DFT results

When a free-standing 2D crystal of monoclinic MnCaCl6 (C2) (1 layer) is calculated with rVV10, the ionization potential is 7.9 eV.